LDA on r²SCAN+rVV10 geometries predicts that an unsupported (111) nanosheet comprising 6 cationic layers of m-ZrO2 (P21/c) (clean surfaces, 1 substitutional Al_Zr and 1 H interstitial in a 49 Å² lateral cell, dopants in the outermost cation layer) (remark: the same calculation in r2SCAN+rVV10 missed its lab check; includes a lasting rearrangement of the host) has a dopant segregation energy referenced to the central layers of the film (negative values favour segregation) of -1.038 eV per Al.